Calculated properties

Task: estimate the RPBE on r²SCAN geometries result for Si on the Al site (Si_{Al}) in Al3Sc (#221) (rich limits set by the pure elements or spontaneous vacancies, ignoring other compounds) (remark: not checked against measurements).
Answer: defect formation energy of dissolved Si, Al-rich chemical potentials, bulk Si reference 0.35 eV and defect formation energy of dissolved Si, Sc-rich chemical potentials, bulk Si reference -0.23 eV